Compound & Space group & Case & Theory & Remark & Result \\
\hline
Cu$_2$BaO$_2$ & I4$_1$/amd & Ni at the Cu position (Ni$_{Cu}$), substituted fraction x = 1/12 & PBEsol+SOC & - & cell spin magnetic moment 0.993 μ_B; highest spin magnetic moment among all atomic sites 0.758 μ_B; maximum on-site orbital magnetic moment (absolute value) 0.194 μ_B \\
MnCoCa$_3$O$_6$ & R$\bar{3}$c & neutral missing Co atom (v$_{Co}$), 44-atom supercell & BEEF-vdW & - & cell spin magnetic moment 23 μ_B; highest spin magnetic moment among all atomic sites 2.743 μ_B \\
Nb$_2$AlScO$_8$ & Cm & neutral Al on the Nb site (Al$_{Nb}$) (5-fold site), 36-atom supercell & r²SCAN+D3(BJ) & - & cell spin magnetic moment 0.000 μ_B; highest spin magnetic moment among all atomic sites 0.757 μ_B \\
AlGa$_6$InN$_8$ & P3m1 & neutral N self-interstitial (N$_{i}$), 48-atom supercell & DFT-r2SCAN & - & cell spin magnetic moment 1 μ_B; highest spin magnetic moment among all atomic sites 0.319 μ_B \\
GaIn$_2$BP$_4$ & Pm & neutral Li in an interstitial position (Li$_{i}$), 32-atom supercell & r²SCAN+rVV10 & doubtful: the moment doesn't fit the electron count, so bands are partly filled on this k-mesh & cell spin magnetic moment 0.843 μ_B; highest spin magnetic moment among all atomic sites 0.244 μ_B \\
Ca$_3$Sr$_3$As$_4$P$_2$ & P$\bar{6}$2m & neutral missing Sr atom (v$_{Sr}$), 36-atom supercell & DFT-HSE06 & doubtful & cell spin magnetic moment 0.496 μ_B; highest spin magnetic moment among all atomic sites 0.144 μ_B \\
chalcopyrite zinc silicon phosphide & I$\bar{4}$2d & Pt at the Zn position (Pt$_{Zn}$), dopant: Pt, 25% & DFT-r2SCAN & doubtful & cell spin magnetic moment 0.004 μ_B \\
Al$_4$Ga$_4$Te$_3$Se$_5$ & P3m1 & P at the Se position (P$_{Se}$) (site 2 of 5), substituted fraction x = 1/20 & PBEsol+D3 & doubtful: the moment doesn't fit the electron count, so bands are partly filled on this k-mesh & cell spin magnetic moment 0.602 μ_B; highest spin magnetic moment among all atomic sites 0.135 μ_B \\